rhombohedral intermetallic SrRu2IrGa4 in R-3m, #166 by HLE17 → density of states within about 0.4 eV of the Fermi energy 0.536 states/eV per atom
4Hb-TaSe2 in P63/mmc by LDA → density of states within about 0.4 eV of the Fermi energy 0.533 states/eV per atom
rhombohedral iridium platinum telluride (IrPtTe6) in R-3, #148, Fe substitutional on Ir, 1 in every 4 substituted by r2SCAN → density of states within about 0.4 eV of the Fermi energy 0.411 states/eV per atom
PdPt3S4 in P42/m, neutral Pt vacancy (site 1 of 2), 32-atom cell by PBEsol → theoretical largest energy gap near the Fermi level 0.282 eV, theoretical HOMO-LUMO energy gap ΔEHL 0.000 eV